1. CsAsF6 in R-3, same cell size and shape as CsSbF6: DFT (LDA) mean nearest-neighbour distance 1.912 Å, average distance from the As site to its 6 nearest neighbors 1.752 Å
2. In4GaSb5 in Cm, +2.4% equibiaxial strain in (001), other strain components zero: DFT-PBE mean nearest-neighbour distance 2.845 Å, shortest In–X distance (X in the first shell) 2.898 Å, distance from indium to the furthest atom in its first coordination sphere 2.936 Å